* Si2N2O (Cmc21), N on O's site next to O on N's site, charge -1, spin 1/2, about C1 symmetry, nucleus: N with 3 Si at 1.72 to 1.75 Å, 1.75 Å from the atom with the most spin, the lower in isotropic coupling's size of 2 such: HSE (remark: this charge is never the stable one) ¹⁴N Fermi contact hyperfine constant 24.5 MHz, ¹⁴N dipolar HFCC A_dip (A∥ = A_iso + 2A_dip) 2.81 MHz, e²Qq/h (¹⁴N) -2.15 MHz, η_Q 0.20, local spin population from Voronoi analysis 0.059 electrons, l = 0 projected spin population in the atom's PAW sphere 0.008 electrons